RPBE//r2SCAN+rVV10 predicts that the reaction Te (adatom) + Sb (top layer) → Te (top layer) + Sb (adatom) (an adatom's exchange into the top layer) on GaSb(110) clean surface (1.58 nm² slab cell) (remark: not checked against measurements) has an activation barrier of 0.71 eV and a reverse barrier of 1.09 eV.
ωB97M-V/C-PCM//B3LYP-D4 gives the two-HF pathway for Si–N cleavage of the silicon nitride model cluster SiH(OH)₂-NHSiH₃ in water (3 more waters included explicitly, 1 mol dm⁻³ etchant with its components already associated, proceeds associatively) (remark: this method missed its lab check; the change with temperature is unreliable; ωB97M-V's Si-N barriers are far below those from measured etch rates) a log10 of the Eyring rate per bond in s⁻¹ (80 °C, 1 mol/L of preassociated etchant) of 4.1.
r2SCAN+rVV10 predicts that a freestanding ZrO₂ membrane with (001) faces and 6 cation layers, derived from the antipolar orthorhombic Pbca polymorph (indices for (a, b, c) = (10.1, 5.3, 5.1) Å, substitutional NH on O sites, 2 per 53 Å² on each side) (remark: not checked against measurements) has a surface stress along the cell's 5.26 Å edge (positive if tensile) of -0.45 N/m, a surface stress perpendicular to the cell's 5.26 Å edge (positive if tensile) of -0.31 N/m and a magnitude of the shear surface stress along the cell's 5.26 Å edge of 0.12 N/m.
RPBE-D3//r2SCAN+rVV10 gives Cl₂ on the bare (111) surface of bixbyite Y₂O₃ (molecular adsorption, coverage 0.52 nm⁻²) (remark: not checked against measurements; at best metastable, as a reacted form is lower in r2SCAN+rVV10) an adsorption energy (negative if bound) of -0.87 eV.
HSE06 (partly with r2SCAN force constants) + T-matrix and Boltzmann transport gives Y on Ga's site in ZnInGaO4 in R3m (ordered model, neutral, 1e20 defects/cm³) (remark: the same calculation in r2SCAN missed its lab check; the real, disordered material conducts heat much less well) a lattice thermal conductivity at 300 K (along c) of 16.8 W/(m K).
r2SCAN molecular dynamics gives the recoil ejection of AlCl from the surface of initially clean Al(111) with 14.5 Cl atoms added per nm² (kick along the outward normal to the group fragment of 1 Al and 1 Cl as a whole with ligands that it shared with its neighbours, which has 8 Al-Al and 1 Cl-Al bonds to the surface and whose Al lies 5.68 Å below the highest atom, 0.83 nm² cell at 0 K, one trajectory after a recoil of 11.31 eV, the departing fragment being the kicked atoms with any ligands that hung on them, less any that have broken away) a magnetic moment within the departing fragment's atomic spheres (at 8.97 fs) of 0.00 μB, a magnetic moment within the departing fragment's atomic spheres (at 18.46 fs) of 0.00 μB, a magnetic moment within the departing fragment's atomic spheres (at 28.52 fs) of 0.00 μB, a magnetic moment within the departing fragment's atomic spheres (at 41.18 fs) of 0.00 μB, a magnetic moment within the departing fragment's atomic spheres (at 59.81 fs) of 0.00 μB and a magnetic moment within the departing fragment's atomic spheres (at 83.73 fs) of 0.00 μB.
r2SCAN predicts that an In atom (bonded to 5 O; 3.69 Å from the defect) at an O vacancy (charge +2; the missing O was bonded to 3 Zn; nearest metals Zn at 2.1 Å, Zn at 2.2 Å, Zn at 2.8 Å, Zn at 2.8 Å and Zn at 3.2 Å) in amorphous In-Zn-O with In:Zn = 1:2 (remark: not checked against measurements; a learned potential made the glass; without the cell's charged background, about 0.2 eV higher per unit of positive charge; with the core hole its sign may differ) has an initial-state In 1s binding-energy shift (relative to its element's mean in the defect-free film) of -0.32 eV and an initial-state In 1s binding-energy shift (relative to the same atom without the defect) of -0.25 eV.
r2SCAN+rVV10 on rescaled r2SCAN geometries predicts that N trapped at a vacancy of Mo in MoP in P-6m2 (remark: not checked against measurements) has a log10 of the vacancies per host atom needed to trap half of the N (100 °C) of -14.2, a log10 of the vacancies per host atom needed to trap half of the N (400 °C) of -8.1 and a log10 of the vacancies per host atom needed to trap half of the N (800 °C) of -5.3.
rev-vdW-DF2 gives the CHCHCCHCCH* + O* → CHCHCCHCC* + OH* step on the (100) surface of Ir (remark: not checked against measurements) a reaction energy (each species adsorbed separately) of 0.16 eV.
r2SCAN+rVV10 gives the etch step (*N)2(*NH)SiBr + H2O(g) → (*N)2(*NH)Si(OH) + HBr(g) (H2O replacing Br) on β-Si₃N₄(0001) surface with 6.0 NH₂ groups and 6.0 NH groups per nm² (periodic slab with a lateral area of 1.50 nm²) a change in the cell's outward dipole (after the step, with any gaseous product gone, from the surface before the step) of 0.27 e Å.
r2SCAN+rVV10 gives a free-standing (-111) film of 6 cation layers cut from monoclinic (P21/c) ZrO2 (bare, doped with 1 Sr for Zr and 1 O vacancy per 44 Å² cell, dopants in the second cation layer) (remark: not checked against measurements; includes a move of the O vacancy to the surface; the k-mesh can miss a band edge) an electron affinity (face near the dopants) of 2.47 eV.
ωB97M-V//r2SCAN+rVV10 gives the reaction Al(acac)2* + F* + Hacac(g) → Al(acac)3* + HF(g) at a top Al atom (originally bonded to 6 F) on α-AlF3(01-12) at its sixfold site (1.92 nm² cell) (remark: not checked against measurements; a state may be metastable; crowded by its periodic images) a reaction energy of the ligand's uptake of 0.78 eV.
PBEsol ΔSCF on r2SCAN+rVV10 geometries predicts that a surface O atom (bonded to Si, and to C of the adsorbate; level with the adsorbate-free surface's top heavy atom) beside reacted CF2 (turned into CHF2 (with H from the slab, on O)) on (0001) face of SiC (4H polytype) bearing one OH per uppermost Si atom (adsorbate coverage of 1.02 per nm²) (remark: an idealized termination; other products may be lower) has a core-level O 1s binding energy (from the vacuum level of the adsorbate-free surface, calibrated to one measured line) of 537.52 eV.
r2SCAN predicts that B_{Al} in ordered In₀.₅Al₀.₅P in P-4m2 has a Bader charge of the B atom (defect charge 0) of 0.56 e.
ωB97M-V/SMD//B3LYP-D4 with 12 explicit outer waters predicts that the aqueous equilibrium [Ce(NO3)(H2O)7]²⁺ ⇌ [Ce(NO3)(OH)(H2O)6]⁺ + H⁺ (ligand, in any protonation state: nitrate) (remark: this method missed its lab check; the method's mean absolute error on like measurements is 1.6 log units) has a pKa at 25 °C of 10.9 and a standard Gibbs energy of reaction at 25 °C of 62.0 kJ/mol.
LAK on r2SCAN geometries predicts that heavily Mg-doped GaAlAs₂ (P-4m2) with 6.25% substitution on the Al sublattice (6.8×10²⁰ cm⁻³) (ordered alloy supercell, periodic charge-neutral doping, pristine r2SCAN lattice constants, SOC not included) (remark: the same calculation in HSE06 missed its lab check) has a rise of the absorption edge (undoped host with as many holes in rigid bands) of 0.220 eV, an optical effective mass (undoped host with as many holes in rigid bands) of 0.498 m_e and a unscreened plasma energy (undoped host with as many holes in rigid bands) of 1.38 eV.